Crystal  Space group  Method  Zr 4d partial density of states at the Fermi level per eV per Zr atom  Ir 5d partial density of states at the Fermi level per eV per Ir atom  Ga 4s partial density of states at the Fermi level per eV per Ga atom  Ga 4p partial density of states at the Fermi level per eV per Ga atom
Ga4IrZr  Cmcm, No. 63  r2SCAN  0.73  0.29  0.033  0.16